Computed values

Task: estimate the transition-state theory on HSE06-D3(BJ)//r²SCAN+rVV10 result for bis(ethylcyclopentadienyl)ruthenium adsorbed on a full inhibitor layer of butylphosphonic acid (bound by BuPO3H2 + OH* → PC4H10O3* + H2O; 5.6 per nm²), less one molecule per cell, on model native oxide of Cu: Cu2O(100), bridging OH coverage 5.6 per nm² (in-plane cell area 1.43 nm², pressure of the gas 10 Pa) (remark: not checked against measurements; the reference layer relaxed to a lower form; with estimated vibrations).
Answer: log10 of the equilibrium fractional coverage by the intact molecule, ignoring reactions (250 °C) -8.4

Q: What does B2GP-PLYP-D3(BJ)//ωB97X-D3(BJ) give for the polar dissociation of an isolated TiF2(OH)2 molecule to TiF(OH)2⁺ and F⁻ by electron impact (remark: not checked against measurements)?
A: The thermochemical threshold energy at 0 K is 10.29 eV.

Q: What does scalar-relativistic r²SCAN give for an isolated pair of neutral Li and Ba atoms (lowest electronic state found)?
A: The energy of the next electron configuration found above the lowest (2.2 Å apart) is 0.36 eV, the energy of the next electron configuration found above the lowest (2.4 Å apart) is 0.14 eV, the energy of the next electron configuration found above the lowest (2.6 Å apart) is 0.07 eV, the energy of the next electron configuration found above the lowest (2.8 Å apart) is 0.20 eV and the energy of the next electron configuration found above the lowest (3 Å apart) is 0.02 eV.

Q: What does RPBE on rescaled PBEsol geometries give for the Mn impurity on the (100) surface of Cu (copper) (space group Fm-3m) (surface: vicinal (9 -1 1), unreconstructed, step direction: [011], terrace width: 11.4 Å, line density: 1 Mn per 7.6 Å of step, site: step edge, substituting Cu)?
A: The magnetic moment of Mn is 4.1 μB.

Q: What does r²SCAN+rVV10//rev-vdW-DF2 give for SiH2N(CH3)2* dissociation into N(CH3)2* + SiH2* on the silicon-terminated (210) surface of TiSi (b < c < a setting) (remark: the same calculation in rev-vdW-DF2 missed its lab check)?
A: The activation barrier from the adsorbed reactant is 1.00 eV.

Q: What does RPA@PBEsol on r²SCAN+rVV10 geometries give for a parallel bilayer of SnSe2 on HfSe2 in AbC BcA stacking (sites lettered from the bottom, anions in capitals, strained to a common lattice) (remark: not checked against measurements; sensitive to the layer spacing, which this method didn't relax)?
A: The energy relative to AbC AbC stacking is 13.13 meV per unit cell.

Task: estimate the harmonic transition-state theory on rev-vdW-DF2 result for the reaction AlH(Me-amd)* → AlH* + Me-amd* on Ir(111) (Me-amd: N,N'-dimethylacetamidinate) (remark: this method missed its lab check on barriers; a bond is so stretched that an adsorbate may be little more than its pieces).
Answer: log10 of the forward rate constant in s⁻¹ (200 °C) 2.9, log10 of the forward rate constant in s⁻¹ (300 °C) 4.1 and log10 of the forward rate constant in s⁻¹ (400 °C) 5.0

Task: estimate the r²SCAN+rVV10 result for the reconstructed fluorinated monoclinic HfO2(-111) surface bearing F, after replacement of 0.8 O atoms per nm² with 2 F each (1.31 nm² supercell) (remark: a rebuilt layer, which a real surface needn't reach).
Answer: mean Bader charge before the modification (surface Hf bonded to 1 F of the added atoms) 2.76 e, mean Bader charge after the modification (surface Hf bonded to 1 F of the added atoms) 2.79 e, mean length of the intact back bonds to F, O before the modification (surface Hf bonded to 1 F of the added atoms) 2.152 Å and mean length of the intact back bonds to F, O after the modification (surface Hf bonded to 1 F of the added atoms) 2.147 Å